Computed values

Compound & Case & Theory & Remark & ΔBE(Co 2p3/2) vs. the substrate peak [eV] & Co 2p3/2 XPS shift due to initial-state effects, measured from the substrate's own peak [eV] & Final-state contribution to the Co 2p3/2 core-level shift relative to the substrate peak [eV] \\
\hline
uncovered (0001) face of cobalt & surface Co atom (bonded to 9 Co, and to C of the adsorbate; level with the adsorbate-free surface's top heavy atom; one of 6 alike) beside reacted GaMe3 (split into CH3Ga (on Co) and 2 × CH3 (on Co)), adsorbed at a surface density of 1.19 × 10¹⁴ per cm² & r2SCAN ΔSCF on r2SCAN+rVV10 geometries & its lab check passed, but had no case like this; other products may be lower; about the mean of a spin-split line & -0.05 & -0.08 & 0.03 \\
bare CoSi2(111), ending in a Si-Co-Si trilayer & surface Co atom (bonded to 7 Si, and to Ga of the adsorbate; 0.6 Å below the adsorbate-free surface's top heavy atom) beside reacted GaEt3 (split into C4H10Ga (on Co and Si) and C2H5 (on Si)), coverage 0.91 per nm² & r2SCAN ΔSCF on r2SCAN+rVV10 geometries & its lab check passed, but had no case like this; other products may be lower & -0.21 & -0.05 & -0.16 \\